{"compound": "InGaZnO4 (amorphous, low density, 4.75 g/cm³)", "system": "O atom (bonded to 1 In, 1 Ga and 1 Zn; 2.72 Å from the defect) at an O vacancy holding one H (charge +1; as H on metal; the missing O was bonded to 2 In and 1 Ga; nearest metals Ga at 1.8 Å, In at 2.3 Å, In at 2.4 Å, Ga at 3.3 Å and Zn at 3.4 Å)", "method": "DFT (r2SCAN)", "remark": "not checked against measurements; a learned potential made the glass; without the cell's charged background, about 0.2 eV higher per unit of positive charge; with the core hole its sign may differ", "initial-state O 1s core-level binding energy shift relative to the O average in the defect-free film [eV]": -0.15, "O 1s binding energy shift without final-state effects, relative to the same atom in the absence of the defect [eV]": 0.09}
{"compound": "Σ51 (551)[1-10] symmetric tilt grain boundary in bcc Mo", "method": "DFT (PBEsol)", "remark": "the same calculation in r2SCAN missed its lab check", "grain-boundary energy, γGB [J/m^2]": 1.749}
{"compound": "perovskite BaSnO3", "system": "(001) film at +1% biaxial strain, space group Fmmm, pseudocubic axes a ≤ b, single domain at 0 K and fixed strain", "method": "DFT (PBEsol)", "remark": "not checked against measurements; its symmetry isn't settled; the gap is narrow, which makes responses unsure", "average static dielectric constant": 22.2, "static dielectric constant εs normal to the film plane": 20.4, "εa(0)": 22.6, "static εr along b": 23.6, "static dielectric tensor component εcc": 20.4}
{"compound": "zinc blende Al0.67Sc0.33N with Ga on 8.33% of the cation sites", "system": "stress-free, one quasi-random Al28Sc16Ga4N48 cell", "method": "DFT (PBEsol)", "remark": "the same calculation in HSE06 missed its lab check", "computed energy band gap (counting any defect levels) [eV]": 2.8}
{"compound": "reaction SnCl(OH)3(g) → Sn(OH)3(g) + Cl(g)", "method": "ωB97M-V//ωB97X-D3(BJ)", "remark": "not checked against measurements", "energy required to break the bond at T = 0 K [eV]": 3.73}
{"compound": "amorphous In-Ga-Zn oxide (In:Ga:Zn = 2:3:1)", "system": "Zn atom (bonded to 4 O; to 5 O without the defect; 2.63 Å from the defect) at an O vacancy holding one H (charge -1; as H on metal; the missing O was bonded to 1 In, 2 Ga and 1 Zn; nearest metals Zn at 1.5 Å, Ga at 1.8 Å, Ga at 2.1 Å, Zn at 2.6 Å and In at 3.6 Å)", "method": "LAK on r²SCAN geometries", "remark": "such values missed their lab check; a learned potential made the glass; metals trap two of the electrons, and in HSE06 such forms are almost never as stable as charge +1", "⁶⁷Zn quadrupole coupling C_Q (eQV_zz/h) [MHz]": 35.5}
{"compound": "Al(CH3CH(CH2)CH3)F adsorbed on Al/Rh-terminated RhAl(110)", "method": "r²SCAN+rVV10//rev-vdW-DF2", "remark": "the same calculation in rev-vdW-DF2 missed its lab check", "ΔE_form (ref. Al(s), CH4(g), HF(g), H2(g)) [eV]": -0.53}
{"compound": "aqueous Si–Si hydrolysis of the silicon model cluster SiF3–SiH3", "system": "3 additional explicit water molecules, pure water, associative mechanism", "method": "LC-ωPBE-D3(BJ)/SMD//B3LYP-D4", "remark": "this method missed its lab check; the change with temperature is unreliable", "log₁₀(k_TST/s⁻¹) per bond (pure H₂O, 80 °C)": -5.1, "log₁₀(k_TST/s⁻¹) per bond (pure H₂O, 160 °C)": -3.3}